DFT results

At the r²SCAN level, orthorhombic CuFeMnGe2 (Pmma) shows a Mn 3d PDOS at E_F (states/eV/Mn atom) of 0.59, a Fe 3d PDOS at E_F (states/eV/Fe atom) of 0.89, a Cu 3d PDOS at E_F (states/eV/Cu atom) of 0.098, a Ge 4s PDOS at E_F (states/eV/Ge atom) of 0.040 and a Ge 4p PDOS at E_F (states/eV/Ge atom) of 0.22.

At the r²SCAN+rVV10 level, rock-salt SnSe (Fm-3m) shows an average Bader charge of Sn of 0.91 e and an average Bader charge of Se of -0.91 e.

At the r²SCAN level, monoclinic W2YbLiO8 (P2/c) shows an energy above hull (E_hull) of 0.0 meV/atom, a cohesive energy of 6.17 eV/atom, a density of 7.83 g/cm3 and an E_form (SOC) of -2.651 eV/atom. Experimentally, it has a density of 7.89 g/cm³ (single crystal, X-ray density).

According to r²SCAN, elpasolite-type N2H8NaGaF6 has a B/G of 2.47, a P-wave velocity V_P of 5.09 km/s, a transverse speed of sound of 2.61 km/s, an average elastic wave velocity v_m of 2.93 km/s, a Debye temperature (Θ_D) of 428 K and a κ_min of 1.4 W/(m·K).

According to r²SCAN, orthorhombic Ir2NiMo (Pmmn) has a shortest Mo–Ir bond length of 2.63 Å and a shortest Ni–Ir bond length of 2.63 Å.

At the r²SCAN+rVV10 level, triclinic C13H12N2O5 (P-1) shows a number of 2p electrons per carbon atom in filled states of 2.6, a centre of gravity of the occupied C 2p states with respect to the top of the valence band of -5.24 eV, a number of 1s electrons per hydrogen atom in filled states of 0.7, a centre of gravity of the occupied H 1s states with respect to the top of the valence band of -5.43 eV, a number of 2p electrons per oxygen atom in filled states of 4.4 and a centre of gravity of the occupied O 2p states with respect to the top of the valence band of -4.28 eV.

According to r²SCAN shifted to the HSE06 gap, monoclinic Al6MgO10 (Cm) has a long-wavelength refractive index of 1.68, an optical permittivity ε_opt of 2.82, a RI at 589 nm of 1.69, a long-wavelength birefringence of 0.003, a birefringence (λ = 589 nm) of 0.003 and a V_d of 79. When Al6MgO10 (spinel, Fd-3m) is measured, the refractive index is 1.7266 (at 589 nm, synthetic).

According to r²SCAN, Sc4ZrPt5 (P4/mmm) has a Drude plasma frequency of 6.32 eV, a root mean square (RMS) electron velocity on the Fermi surface of 6.41 ×10⁵ m/s, a bulk resistivity × electron mean free path of 8.32 ×10⁻¹⁶ Ω m², a lowest Drude plasma frequency of 5.48 eV, a largest principal value of ω_p of 6.70 eV and a product of bulk resistivity and mean free path (ρ_0λ) along the optimal axis of 7.42 ×10⁻¹⁶ Ω m².

According to r²SCAN, rhombohedral CrScAs2 (R-3m) has a R at λ = 450 nm of 43 %, a R at λ = 550 nm of 45 %, a R at λ = 633 nm of 45 % and a R at λ = 650 nm of 45 %.

At the r²SCAN level, hexagonal Ba3BO7P (P6_3mc) shows a B/G of 2.44, a P-wave velocity V_P of 4.71 km/s, a transverse speed of sound of 2.43 km/s, an average elastic wave velocity v_m of 2.72 km/s, a Debye temperature (Θ_D) of 320 K and a κ_min of 0.83 W/(m·K).

At the r²SCAN+U level, monoclinic Pu2SrRb3O9 (Cm) shows a number of 2p electrons per oxygen atom in filled states of 4.7 and a centre of gravity of the occupied O 2p states with respect to the top of the valence band of -2.43 eV.

At the r²SCAN level, hexagonal Ga2RhMg3Y3 (P-62m) shows a number of 4p electrons per gallium atom in filled states of 3.0 and a Ga 4p-band center vs. E_F (occupied states) of -1.43 eV.